Computed values

We ran ωB97M-V/SMD//B3LYP-D4 on Ge-O bond breaking by H2O in the water-solvated Ge(OGeH3)2(OH)-OGeH3 cluster model of GeO2 (+3 explicit H2O, pure H2O, associative) (remark: this method missed its lab check) and found that its gas-phase electronic part of the Gibbs energy barrier at 25 °C is -26.9 kJ/mol, its continuum solvation part of the Gibbs energy barrier at 25 °C is 37.7 kJ/mol, its zero-point part of the Gibbs energy barrier at 25 °C is 2.1 kJ/mol, its thermal enthalpy part of the Gibbs energy barrier at 25 °C is -5.5 kJ/mol and its entropic (-TΔS) part of the Gibbs energy barrier at 25 °C is 60.3 kJ/mol.
When a Zn atom (neighbours O at 1.97, 2.03 and 2.05 Å; H at 1.62 Å; nearest metal Zn at 2.77 Å; 1.62 Å from the defect) at an O vacancy with one H 2.2 Å away (charge -1; as H on metal; the missing O was bonded to 2 Ga and 1 Zn; the metals nearest to the vacant site are Ga at 1.6 Å, Ga at 1.6 Å, Zn at 2.1 Å, Ga at 3.2 Å and Zn at 3.4 Å) in amorphous InGaZnO4 generated with a cooling rate of 3 K/ps is calculated with HSE06 ΔSCF on r²SCAN geometries (remark: not checked against measurements; a learned potential made the glass; metals trap two of the electrons, and in HSE06 such forms are almost never as stable as charge +1; without the cell's charged background, about 0.2 eV higher per unit of positive charge), the core-level Zn 2p binding-energy shift (relative to its element's mean in the defect-free film) is 0.14 eV.
When a Pca2_1 HfO2 (101) slab in vacuum (6 cation layers) (polar axis [001], coverage of 3 H2O per 36 Å² on each face, with 1 H⁺ per 36 Å² shifted from the positive face to the negative face) is calculated with r²SCAN+rVV10 (remark: not checked against measurements; the bare film is only metastable), the energy change from the bare film (per cell, taking up H2O, negative if favorable) is -11.073 eV.
We ran DD-RSH-CAM on Si at an interstitial site in ordered Sc0.125Al0.875N (Cm) (chemically ordered alloy) (remark: a lower state may be missing; this method missed its lab check) and found that its lowest stable charge is -2 e.
We ran ωB97M-V//r²SCAN+rVV10 on SF6 on the clean rutile SnO2(110) surface (coverage 0.78 × 10¹⁴ cm⁻², molecular state) (remark: not checked against measurements; depends on the slab's thickness) and found that its adsorption energy (negative if bound) is -0.55 eV.
When a surface Ga atom (bonded to 3 N, and to C of the adsorbate; 0.1 Å above the adsorbate-free surface's top heavy atom) beside reacted AlMe2(OiPr) (split into C4H10AlO (on Ga and N) and CH3 (on Ga)) on clean GaN(10-10) slab (adsorption density 1.01 nm⁻²) is calculated with PBEsol ΔSCF on r²SCAN+rVV10 geometries (remark: its lab check passed, but had no case like this; other products may be lower), the core-level Ga 2p3/2 binding-energy shift (relative to the substrate's own line) is -0.05 eV.
When Bi on Ta's site in Ta2AlC (P63/mmc) is calculated with PBEsol on r²SCAN geometries (remark: not checked against measurements), the solution energy (against bulk Bi and bulk Ta) is 5.11 eV.
We ran HSE06 on a defect pair of a substitutional Mg atom and a substitutional S atom in cubic diamond (C) (charge +1, spin 1/2, about C3v symmetry, nucleus: S with 3 C at 1.75 Å and 1 Mg at 2.16 Å, part of the defect, 2.52 Å from the atom with the most spin) and found that its quadrupole coupling eQVzz/h of ³³S is 19.9 MHz, its field-gradient asymmetry η is 0.00, its net spin on the atom (in its Voronoi cell) is 0.101 electrons, its net s spin on the atom (in its PAW sphere) is 0.051 electrons, its net p spin on the atom (in its PAW sphere) is 0.087 electrons and its net d spin on the atom (in its PAW sphere) is -0.019 electrons.